Crystal; Space group; System; Method; Remark; Result
SnPt2S2Se4; P3m1; [1-100] axis strained uniaxially by -1.2%; vdW-DF; -; near-Fermi-level density of states (DOS, window half-width ≈ 0.2 eV) 0.103 states/eV per atom
PtAgF6; R-3; relaxed from P-1; DFT-PBEsol; -; formation energy per atom -1.27 eV per atom
α-niobium(IV) oxide; -; -; DFT-HSE06; -; computed direct band gap 1.597 eV
MgBrI; P63mc; at 4 GPa; HSE06+D3(BJ); -; computed direct band gap 4.301 eV
Ga2SiSe; I-42d; -; MACE-MPA-0+D3(BJ) (machine-learned potential); without LO-TO splitting; maximum zone-center phonon frequency (no LO-TO splitting) 341 cm⁻¹
Pb6CdS7; I4/mmm; -1% biaxial strain parallel to (001); DFT-PBEsol; -; "E_strain 2.582 meV per atom; mean in-plane stress σ∥ (positive = tensile) -1.603 GPa"
Na3Ba3Sb2Bi; P-62m; +2.4% [11-20]/[0001] shear strain; DFT-HSE06; -; "computed direct band gap 1.254 eV; hole eff. mass (directional harmonic avg.) 0.269 m0; E_strain 1.506 meV per atom; shear stress component 0.557 GPa"
Sr2MgPd4Sb3; P-4m2; +1.2% biaxial strain parallel to (100); PET-MAD-S 1.6 (machine-learned potential); -; "E_strain 2.710 meV per atom; mean in-plane stress σ∥ (positive = tensile) 1.573 GPa"
MgAg2SiOSe3; Cm; -; DFT-HSE06; -; formation energy per atom -0.89 eV per atom
Y4PSe2S; P2/m; -; mBEEF; -; near-Fermi-level density of states (DOS, window half-width ≈ 0.2 eV) 0.355 states/eV per atom
PtTl2F6; P-3m1; [1-100] axis strained uniaxially by -3%; r2SCANh; -; computed E_gap 3.45 eV
La4Zn2Mg; R-3m; at the lattice parameters of La4Zn2Al; DFT-HSE06; -; near-Fermi-level density of states (DOS, window half-width ≈ 0.2 eV) 0.874 states/eV per atom